Calculated properties

At the LDA level, a (001)-cut slab of Pd2Ni (approximately 12 Å thick, {110} in cubic notation) shows a net magnetic moment μ of 0.50 μB per atom.
According to PBEsol, BaRuPtO6(11-20) surface (space group #149) (7.9 Å thick film) has a net magnetic moment μ of 0.18 μB per atom.